Calculated properties

1. ScSbSe₃, 2D slab: r2SCAN (remark: doubtful) EA 3.84 eV
2. B₂PN, 2D slab, -1.6% uniaxial strain along the shortest lattice vector: LAK EA 2.88 eV
3. ScBCO, 2D slab, same cell size and shape as GaBCO: PBEsol (remark: doubtful) EA 4.80 eV
4. BiAs5Se2Te7, sheet: PBEsol (remark: doubtful) EA 4.52 eV
5. In₂GaAlSe₆, 2D slab: PBEsol EA 4.27 eV
6. BiPS₃, 2D slab: HSE06@PBE EA 4.56 eV
7. GeSb2SeTe3, sheet, +2% uniaxial strain along a shortest lattice vector: PBEsol (remark: doubtful) EA 5.39 eV
8. Ge₂PBr, 2D slab, +2.4% in-plane biaxial strain: LDA EA 5.00 eV
9. GeSb2Se4, sheet: r2SCAN (remark: doubtful) EA 4.68 eV
10. AlBP2, sheet: LDA EA 3.84 eV
11. GeSnO2, sheet: r2SCAN+rVV10 (remark: doubtful) EA 2.68 eV
12. Mo₄S₃O₅, 2D slab: PBE (remark: doubtful) EA 4.35 eV
13. ordered Sn₀.₅Ge₀.₅S₂, 2D slab, same cell size and shape as SnGeSe₄: HSE06 EA 5.69 eV
14. MoS₂, 2D slab: HSE06@PBE EA 3.71 eV
15. InSbSeTe₂, 2D slab, same cell size and shape as BiSbSeTe₂: PBEsol (remark: doubtful) EA 4.49 eV
16. Bi₂AsSb₃Se₄Te₅, 2D slab, +2.4% uniaxial strain along the shortest lattice vector: r2SCAN+D4 (remark: doubtful) EA 4.49 eV
17. MoSeTe, 2D slab, +3.6% in-plane biaxial strain: PBE EA 4.31 eV
18. Sc₂SeTe₂, 2D slab, uniaxial ΔL/L_0 = +3% along the in-plane direction orthogonal to a shortest lattice vector: HSE06 EA 4.32 eV
19. ZrPtS2Se2, sheet: HSE06 (remark: doubtful) EA 4.82 eV
20. ordered In₀.₅Ga₀.₅S, 2D slab: PBE EA 4.43 eV
21. Sn₂PtS₄Se₂, 2D slab, -1.6% in-plane biaxial strain: r2SCAN EA 4.79 eV
22. TiSe2, sheet, on the lattice of SnSe2: PBE EA 5.43 eV
23. ordered WS₀.₅Se₁.₅, 2D slab, uniaxial ΔL/L_0 = +1.6% along the in-plane direction orthogonal to a shortest lattice vector: HSE06@PBE (remark: doubtful) EA 3.61 eV
24. BiOCl, 2D slab: PBE EA 5.22 eV